compound & space group & case & functional & remark & result \\
\hline
a-SiO2 surface with OH coverage of 4.1 nm⁻² & - & etch step (*O)SiF3 + PF5(g) → *OPF4 + SiF4(g) (PF5 breaking the last Si-O back bond; once the site has reacted with 2 HF), at the Si that starts bonded to F at 1.56, F at 1.57, F at 1.57 and O at 1.60 Å, whose 1.60 Å bond breaks, 1.45 nm² cell & rev-vdW-DF2//r2SCAN+rVV10 & not checked against measurements; a better way to the gas may need less; one patch of a glass that a learned potential made; one site of one small amorphous model; the surface is metastable, as it has a lower form & desorption energy of the gas-phase product 0.19 eV \\
IrAl & Pm-3m, #221 & free-standing (110) slab, 2.96 nm thick,, 14 atomic layers, 300 K, current along [1-10] & r2SCAN & not checked against measurements & ballistic-limit G/W (chemical potential shift Δμ = -0.2 eV) 10.6 G₀/nm; ballistic-limit G/W (chemical potential shift Δμ = -0.1 eV) 10.0 G₀/nm; ballistic-limit G/W (chemical potential shift Δμ = +0.1 eV) 9.60 G₀/nm; ballistic-limit G/W (chemical potential shift Δμ = +0.2 eV) 10.5 G₀/nm \\
adatom of aluminum on the D022 Al3Ti(110) surface whose top layer is aluminum & - & ideal cut, lowest-energy termination & RPBE & the same calculation in r2SCAN missed its lab check on pure metals' adatoms; uses lower magnetic states in which it wasn't relaxed & energy barrier to migration parallel to [-110] 0.53 eV; Q∥ (E_f + Em) for diffusion parallel to [-110], stoichiometric crystal at 300 °C 0.73 eV; diffusion barrier Em perpendicular to [-110] 0.90 eV; Q⊥ (E_f + Em) for diffusion perpendicular to [-110], stoichiometric crystal at 300 °C 1.10 eV \\
H-covered Si(001)-2×1, calculated in a cell of four dimers & - & reaction H* + H* → H2(g) (recombinative desorption) at neighbouring atoms of two dimers in one row (Si-H and Si-H), 1.18 nm² cell & transition-state theory on r2SCAN+rVV10 & this method missed its lab check on barriers & base-10 logarithm of the barrier-crossing rate constant in s⁻¹ at 400 °C -3.1; base-10 logarithm of the barrier-crossing rate constant in s⁻¹ at 600 °C 0.8; base-10 logarithm of the barrier-crossing rate constant in s⁻¹ at 800 °C 3.3; base-10 logarithm of the barrier-crossing rate constant in s⁻¹ at 1000 °C 5.1 \\
the gas-phase dissociative ionization e⁻ + PhCOOH → C7H5O (SMILES O=[C]c1ccccc1) + OH⁺ + 2 e⁻ & - & parent molecule: benzoic acid & r2SCAN-D4//ωB97X-D3(BJ) & - & thermodynamic threshold energy at 0 K 17.53 eV \\
Ru & P63/mmc, #194 & hop of a single Cr impurity into an adjacent Ru vacancy, 2.7 Å jump with fractional vector 1, 1, 0 & RPBE + a wind-force scattering model & the same calculation in r2SCAN missed its lab check; the functionals differ widely; its sign is often wrong in transition metals & wind effective charge–resistivity product K for current along the hop direction (negative if the atom is pushed with the electrons) 82 μΩ cm \\
T-phase (P42/nmc) Hf0.5Zr0.5O2 (001) film with 4 layers of metal ions and vacuum on both sides & - & indexed on a 3.6 × 3.6 × 5.2 Å cell, Hf and Zr in alternate planes, with 2 H2O taken up on each face per 26 Å² cell & r2SCAN+rVV10 & not checked against measurements; it may have no barrier to the lower form; sensitive to the arrangement of H; only metastable; the k-mesh can miss a band edge & EA (bulk band edge, higher-vacuum-level surface) 1.22 eV; EA (bulk band edge, lower-vacuum-level surface) 0.65 eV \\
amorphous InGaZnO4 with a low mass density of 5.24 g cm⁻³ & - & O atom (bonded to 1 In and 2 Zn; 2.93 Å from the defect) at interstitial H (charge -1; as H on metal; nearest metals Zn at 1.7 Å, Zn at 1.8 Å, Zn at 3.5 Å, Ga at 3.6 Å and In at 3.7 Å) & LAK on r2SCAN geometries & such values missed their lab check; a learned potential made the glass; usually not the lowest form at this charge; includes a lasting rearrangement of the glass & ¹⁷O C_Q 3.10 MHz \\
RuAl(110) surface carrying 12.0 adsorbed hydrogen atoms per nm², with no adsorbates beforehand & - & reaction 1/2 H2(g) → H(surface), 1.00 nm² cell & r2SCAN+rVV10 & this method missed its lab check; r2SCAN+rVV10's magnetism here may be an artefact & average reaction energy from zero to this coverage -0.71 eV; mean energy of reaction for raising the coverage from 8.0 per nm² to this value -0.45 eV \\
surface step Mo(CH3)I3* + H* → MoI3* + CH4* on the (110) face of molybdenum & - & - & harmonic transition-state theory on rev-vdW-DF2 & this method missed its lab check on barriers; the path may rise further; only an estimate, as no saddle converged & 200 °C forward rate constant per site at unit coverages, log10(k/s⁻¹) 2.8; 300 °C forward rate constant per site at unit coverages, log10(k/s⁻¹) 4.7; 400 °C forward rate constant per site at unit coverages, log10(k/s⁻¹) 6.1 \\
(0001)-oriented β-Si3N4 surface exposing 6.0 Si-H sites/nm² and 6.0 NH sites/nm² & - & (dimethylamino)trimethylsilane adsorbed, 1.50 nm² cell & transition-state theory on r2SCAN+rVV10 & not checked against measurements & base-10 logarithm of the rate constant for desorption of the intact molecule in s⁻¹ at 150 °C 12.2 \\
amorphous In-Ga-Zn oxide (In:Ga:Zn = 5:1:3) & - & O atom (bonded to 1 Ga and 2 Zn at 1.84 to 1.98 Å), defect-free, quenched sample 4 & LAK on r2SCAN geometries & such values missed their lab check; a learned potential made the glass & ¹⁷O C_Q 4.29 MHz \\
acid hydrolysis of the Si–N bond in the silicon nitride cluster model Si(NH2)2F-NH2 by H3O⁺ in aqueous solution & - & 3 further explicit waters, etchant at 1 mol/L, associative path & DLPNO-CCSD(T)/CBS//B3LYP-D4 plus ωB97M-V/SMD solvation & this method missed its lab check & free energy of the pre-reaction complex with respect to the isolated reactants at 25 °C -4.1 kJ mol⁻¹; ΔG‡(TS1) vs. separated reactants (Si–O formation, 25 °C) 7.3 kJ mol⁻¹; Gibbs energy change from the separated reactants to the first intermediate (adduct) at 25 °C -24.2 kJ mol⁻¹; G_rel of intermediate 2 (adduct, 25 °C, reference: reactants at infinite separation) -24.5 kJ mol⁻¹; G(INT3, adduct) − G(separated reactants) at 25 °C -12.9 kJ mol⁻¹; G(INT4, adduct) − G(separated reactants) at 25 °C -84.1 kJ mol⁻¹ \\
hydroxylated monoclinic HfO2(001), with 7.6 bridging OH per nm², after adsorbing 5.7 HF per nm² & - & 1.05 nm² cell & r2SCAN+rVV10 & a rebuilt layer, which a real surface needn't reach & q_O from Bader analysis before modification, averaged over surface O that will bond to 1 added H -1.30 e; post-modification mean Bader charge of surface O bound to 1 added H -1.28 e; mean d(O–Hf) of intact back bonds, pre-modification, surface O receiving 1 added H 2.024 Å; final mean length of surviving O–Hf back bonds at surface O coordinated by 1 added H 2.177 Å \\
a-Si2N2O surface with 1.7 NH2 nm⁻², 3.4 OH nm⁻² and 3.4 NH nm⁻² & - & reaction N-H* + GeCl4 → N-GeCl3* + HCl, 1.18 nm² cell & optB88-vdW//r2SCAN+rVV10 & r2SCAN+rVV10 missed its lab check on barriers; its edge-sharing tetrahedra may be unusually reactive; one patch of a glass that a learned potential made; the slab has a lower form & ΔE‡ relative to the separated reactants -0.10 eV \\
tetragonal BaTiO3 & P4mm & interstitial Cu & DD-RSH-CAM & the perfect host is probably unstable at 0 K; a lower state may be missing; this method missed its lab check on levels & free-to-bound emission linewidth at 300 K (electron capture in charge state +3) 0.80 eV \\
CH2CHCC adsorbate on the mixed molybdenum/nitrogen termination of beta-Mo2N(001) & - & - & optB88-vdW//rev-vdW-DF2 & the same calculation in rev-vdW-DF2 missed its lab check; the program warned about an electronic state & formation energy relative to CH4(g) and H2(g) 3.74 eV \\
the first intermediate in the aqueous cleavage of the Zn-O bond of Zn(OH)(H2O)2-OGa(OH)2(H2O) (a cluster model of an oxide of In, Ga, Zn or Sn, such as IGZO or ITO) by oxalic acid & - & 3 further explicit waters, etchant at 1 mol/L, a path on which the metal first binds the new group; at this point: with the bond whole and a new group other than water on the metal & ωB97M-V/SMD//B3LYP-D4 & - & Zn-O Wiberg bond order (bond to the leaving group) 0.12; intrinsic atomic orbital (IAO) charge on the Zn center 1.56 e; charge of the departing O atom in the intrinsic atomic orbital basis -0.94 e \\
amorphous InGaO_x (In/Ga = 2/1) & - & Ga atom (bonded to 4 O at 1.83 to 1.86 Å), defect-free, quenched sample 1 & r2SCAN with semicore states & such values missed their lab check; a learned potential made the glass & ⁷¹Ga quadrupole coupling constant (C_Q) 28.2 MHz \\
R3m InGaZnO4 with 11.1% of the In atoms replaced by Sn (1.4×10²¹ cm⁻³) & - & crystal with Ga and Zn in separate layers, periodic array of neutral dopants, at the undoped r2SCAN lattice, no spin-orbit coupling & LAK on r2SCAN geometries & the same calculation in HSE06 missed its lab check & calculated electron-induced band gap change in the pristine host (jellium model, equal carrier density) 0.017 eV; shift of the absorption edge to higher energy in the dopant-free host with the same number of extra electrons in jellium 1.343 eV; electron optical mass in the jellium-doped pure host at equal carrier density 0.465 mₑ; bare plasma energy of the jellium-doped host at the same electron density 2.01 eV \\
He + W system (two neutral atoms in free space) & - & lowest electronic state found, relative to the separate atoms & scalar-relativistic r2SCAN & not checked against measurements; lacks spin-orbit coupling, which matters here & interaction energy at a separation of 2 Å 0.588 eV; interaction energy at a separation of 2.2 Å 0.355 eV; interaction energy at a separation of 2.4 Å 0.218 eV; interaction energy at a separation of 2.6 Å 0.132 eV; interaction energy at a separation of 2.8 Å 0.079 eV; interaction energy at a separation of 3 Å 0.045 eV \\
SnO2 (P42/mnm) with Ta on 4.17% of the Sn sites (1.1×10²¹ cm⁻³) & - & periodic array of neutral dopants, at the undoped r2SCAN lattice, no spin-orbit coupling & LAK on r2SCAN geometries & not checked against measurements; the Fermi level is uncertain & Fermi energy measured from the bottom of the conduction band 1.201 eV \\
an isolated pair of neutral Li and Mn atoms & - & lowest electronic state found, the interaction energy over the bare nuclei's repulsion & scalar-relativistic r2SCAN & not checked against measurements & screening function at an interatomic distance of 0.7 Å 0.0425; screening function at an interatomic distance of 0.8 Å 0.0295; screening function at an interatomic distance of 0.9 Å 0.0204; screening function at an interatomic distance of 1 Å 0.0146; screening function at an interatomic distance of 1.1 Å 0.0108; screening function at an interatomic distance of 1.2 Å 0.00859 \\
a-TiO2 with a surface OH coverage of 4.1 per nm² & - & TiCl4 adsorbed on a full inhibitor layer of acetic acid (bound by AcOH + OH* → C2H3O2* + H2O; 4.1 per nm²), less one molecule per cell,, 1.46 nm² cell, gas at 10 Pa & transition-state theory on ωB97M-V//r2SCAN+rVV10 & not checked against measurements; one patch of a glass that a learned potential made; with estimated vibrations & log10 θ_mol,eq (fractional, non-reactive) at 250 °C -5.4 \\